ordered InP0.5As0.5(11-20) slab (#160), 6.3 Å thick film; PBEsol; calculated minimum direct band gap 0.810 eV
Si2CO2 (#119), two-dimensional crystal, layer count 3; LDA; ionisation energy 7.61 eV
rock-salt HfN (Fm-3m), (001) surface, 11.3 Å film; PBE; DOS within ~0.2 eV of EF 0.315 states/eV per atom
Ti2NbAl3 (P-3m1), (10-10) surface, 11.7 Å film; PBEsol; DOS within ~0.2 eV of EF 0.843 states/eV per atom
ordered Sc0.8In0.2N (#166), neutral N vacancy (V_{N}) (site 2 of 3), supercell of 30 atoms; optB88-vdW; calculated largest energy gap near the Fermi level 0.628 eV; calculated E_gap (HOMO-LUMO) 0.000 eV
GeHf3O8 (#115), neutral Hf vacancy (V_{Hf}) (site 2 of 2), supercell of 24 atoms; PBEsol; cell spin magnetic moment 2 Bohr magnetons; max. atomic spin moment ms 0.469 Bohr magnetons
W3S5Se, neutral S vacancy (site 5 of 5) in a sheet, 27-atom cell; PBE (remark: doubtful); E_vac − E_CBM 4.12 eV
MgZn2O3 (Imm2), (010) surface, 19.6 Å film; r2SCAN; E_vac − E_CBM 4.22 eV
cubic AlP; PBEsol; ⟨ε∞⟩ 8.335; zero-frequency electronic refractive index (directional average) 2.887; double refraction (ne − no) 0.000 [experiment: electronic permittivity 7.56, refractive index 3 (zincblende, 300 K)]
NaCl-type RbBr(001) slab, 10.2 Å thick film; LDA; surface energy σ 0.19 J m⁻²
intermetallic TaTiAl8 (#10); LAK (remark: doubtful: it includes the strain energy of another functional's geometry); ΔE_mix vs. R-3m TiAl4 and R-3m TaAl4 -3.247 meV atom⁻¹
CdS (P63/mmc), (11-20) surface, 7.6 Å film; r2SCAN+D3(BJ); calculated band gap Eg 1.99 eV [experiment: bulk CdS (P63mc): band gap 2.42 eV (bulk)]
monoclinic KO3Cl(010) slab, 8.4 Å thick film; r2SCAN; ionisation energy 6.93 eV
Sc3AlIn2N6 (scandium aluminum indium nitride) (#157), neutral N self-interstitial (N_{i}), supercell of 36 atoms; r2SCAN; cell spin magnetic moment 1 Bohr magnetons; max. atomic spin moment ms 0.221 Bohr magnetons
ordered Sn0.25Ge0.75 (#31), P at the Ge position (P_{Ge}) (site 3 of 6), 4.17% P-doped; r2SCAN; cell length a 4.207 Å; b-axis length 13.59 Å; lattice parameter c 7.205 Å; doped-site bond distance d_avg, averaged over the 4 nearest neighbours 2.530 Å; per-atom volume change ΔV/V0 -0.025 %
Mg3Se2S(010) slab (#36), 7.2 Å thick film; HSE06@PBE; calculated minimum direct band gap 3.844 eV
Y7LaO8H8 (#99); PBE; E_f -2.27 eV per atom
2H-AlAuO2(10-10) slab (#194), 10.2 Å thick film; PBE; mean nearest-neighbour distance 1.964 Å; slab thickness d between the centres of the outermost atoms 9.484 Å; smallest interatomic separation 1.846 Å
intermetallic Ni2CuSn(100) slab (#40), 6.4 Å thick film; PBE (remark: doubtful: it includes the strain energy of another functional's geometry); surface energy σ 1.02 J m⁻²
Mo3ZrSe3Te5 (#6); PBE+D3(BJ); average spacing between adjacent layers 12.96 Å
MgHgS2 (R3m), (11-20) surface, 6.1 Å film; LDA; mean nearest-neighbour distance 2.398 Å; slab thickness d between the centres of the outermost atoms 4.477 Å; smallest interatomic separation 2.361 Å
TiSnTaS6 (titanium tin tantalum sulfide) (#156), neutral Ti vacancy (V_{Ti}), relative to the pure elements, supercell of 36 atoms; SCAN (remark: doubtful: it includes the strain energy of another functional's geometry); formation enthalpy 8.09 eV
NaCl-type LiH(110) slab, 18.3 Å thick film; PBE+D3 (remark: doubtful: it includes the strain energy of another functional's geometry); surface energy σ 1.01 J m⁻²
GaZnPS(11-20) slab (#160), 5.7 Å thick film; HSE06@PBE; ionisation energy 6.26 eV
Au3Mg2 (P-3m1); PBEsol; DOS within ~0.2 eV of EF 0.342 states/eV per atom
ordered In0.8Ga0.2As (#160); PBEsol; B0 57 GPa
CoNi2Si6 (cobalt nickel silicide) (#71), Cu at the Si position (Cu_{Si}) (next to 2 Co and 2 Ni), 1/24 substitution; PET-OMAD-S (machine-learned potential); ΔE_sub 0.47 eV
2H-WS2, Cl at the S position (Cl_{S}), doped at 1 in 16, biaxially strained by +2.4% in the (0001) plane; PBE+D3(BJ); ΔE_sub 1.64 eV
ordered Cd0.5Hg0.5Te(11-20) slab (#156), 11.5 Å thick film; r2SCAN; surface energy σ 0.18 J m⁻²
Sn5ZnO6 (Pmm2), sheet, 2 layers; r2SCAN+rVV10 (remark: doubtful); E_vac − E_CBM 3.00 eV
ordered YTiGe0.5Si0.5 (#99); LAK; DOS within ~0.4 eV of EF 0.894 states/eV per atom
Ag2CuSn (P21/m), (010) surface, 9.3 Å film; PBE; mean nearest-neighbour distance 2.747 Å; slab thickness d between the centres of the outermost atoms 7.228 Å; smallest interatomic separation 2.682 Å